Computed values

Within harmonic transition-state theory on r²SCAN+rVV10//rev-vdW-DF2, the reaction Co(tmeda)Cl2* + BH2* → Co(tmeda)Cl* + BH2Cl* on Co(0001) (tmeda: tetramethylethylenediamine) (remark: the same calculation in rev-vdW-DF2 missed its lab check on barriers; a pose with a barely broken bond is lower; its magnetic state may differ from rev-vdW-DF2's; the barrier may be far too high, as the path may not begin at the reactant's lowest pose; the path's real top is probably higher; only an estimate, as no saddle converged; further bonds break past the saddle) is found to have a log10 of the backward rate constant in s⁻¹ (300 °C, per site at unit coverages) of 1.2.
Within r²SCAN on HSE06 geometries, niobium on the zirconium site adjacent to scandium on the zirconium site in m-ZrO2 (charge -1, spin 1/2, about C1 symmetry, nucleus: Zr with 7 O at 2.06 to 2.27 Å, 3.32 Å from the atom with the most spin) (remark: hardly checked against measurements for such a metal; the isotropic part lacks core polarization; in a test radical the isotropic part was over 25% off the all-electron value) is found to have an axial ⁹¹Zr hyperfine coupling b (A∥ = a + 2b) of -0.34 MHz.
Within HSE06 on r²SCAN+rVV10 geometries, Sr:HfO2 in the antipolar Pbca phase with 6.25% cation-site substitution and compensating vacancies on 3.12% of the O sublattice, dopants filling adjacent polar-phase (001) cation planes in turn (relaxed lattice, Hf30Sr2O62 simulation cell) (remark: not checked against measurements) is found to have an energy relative to the polar Pca21 phase of -5.8 meV per formula unit.
Reacted Co(CO)3(NO) (split into C2CoNO3 (on Ir) and CO (on Ir and O)) on (2×2)-O_fcc/Ir(111) at θ_O = 0.25 (adsorbate coverage of 0.98 per nm²) was studied in r²SCAN on r²SCAN+rVV10 geometries (remark: other products may be lower), where its work function with the adsorbate equals 5.93 eV.